{"compound": "Ag2HgGeTeSSe2", "space_group": "P1", "method": "DFT (PBEsol)", "bulk elastic modulus [GPa]": 46}
{"compound": "stannite-type Ag2ZnGeS4", "method": "hybrid DFT (HSE06)", "bulk elastic modulus [GPa]": 62}
{"compound": "Zr2PtS4Se2", "space_group": "P3m1", "method": "rVV10", "bulk elastic modulus [GPa]": 41}
{"compound": "Mo2TaNbC4", "space_group": "Pmmm", "method": "PET-OMAD-S (machine-learned potential)", "bulk elastic modulus [GPa]": 308}
{"compound": "AlInGa4P2As4", "space_group": "C222", "method": "BEEF-vdW", "bulk elastic modulus [GPa]": 62}
{"compound": "Ti2TaMoSi4", "space_group": "Pmm2", "method": "PET-OMat-S (machine-learned potential)", "bulk elastic modulus [GPa]": 154}
{"compound": "Pt6SnPb5", "space_group": "R32", "method": "DFT (PBEsol)", "bulk elastic modulus [GPa]": 118}
{"compound": "TiIrAuCu", "space_group": "Pmmm", "method": "PET-OMAD-S (machine-learned potential)", "bulk elastic modulus [GPa]": 205}
{"compound": "Mg3HgS3Se", "space_group": "Cm", "method": "PET-MAD-S 1.6 (machine-learned potential)", "bulk elastic modulus [GPa]": 54}
{"compound": "Au2HgGeS2Te2", "space_group": "C2", "method": "DFT (r2SCAN)", "bulk elastic modulus [GPa]": 19}
{"compound": "barium tritelluride", "space_group": "C2/m", "method": "PET-OMat-S (machine-learned potential)", "remark": "doubtful: the cell is unstable against strain in DFT", "bulk elastic modulus [GPa]": 24}
{"compound": "Ga2AlAsSb2", "space_group": "I-4m2", "method": "PET-OMat-S (machine-learned potential)", "bulk elastic modulus [GPa]": 56}
{"compound": "Y2HfInN", "space_group": "P4/mmm", "method": "SevenNet-0 (machine-learned potential)", "bulk elastic modulus [GPa]": 90}
{"compound": "Sr2Ge3Al5", "space_group": "P-4m2", "method": "PET-MAD-S 1.6 (machine-learned potential)", "bulk elastic modulus [GPa]": 57}
{"compound": "NaAsS2", "space_group": "Cc", "method": "DFT (LDA)", "bulk elastic modulus [GPa]": 25}
{"compound": "Ge4STe3", "space_group": "R-3m", "method": "PET-OMAD-S (machine-learned potential)", "bulk elastic modulus [GPa]": 56}